Calculated properties

| Compound | Space group | Functional | Result |
|---|---|---|---|
| SbSiTe₃ | No. 148 | ensemble Monte Carlo (on r²SCAN's valleys corrected by HSE06) | electron velocity roll-off from the peak field Ep to 2E_p 24 %; maximum electron drift velocity 0.754 10⁷ cm/s; field strength at which the electron drift velocity rises to 90% of its maximum 9.2 kV/cm; electron mobility parallel to the electric field (Monte Carlo) 920 cm² V⁻¹ s⁻¹; electric field at peak electron drift velocity 13 kV/cm; average energy per electron in an electric field of 100 kV/cm 0.331 eV |
| Zn₃InAlSe₆ | No. 146 | ensemble Monte Carlo (on r²SCAN's valleys corrected by HSE06) | electron velocity roll-off from the peak field Ep to 2E_p 35 %; maximum electron drift velocity 1.45 10⁷ cm/s; field strength at which the electron drift velocity rises to 90% of its maximum 32 kV/cm; electron mobility parallel to the electric field (Monte Carlo) 530 cm² V⁻¹ s⁻¹; electric field at peak electron drift velocity 44 kV/cm; average energy per electron in an electric field of 20 kV/cm 0.062 eV |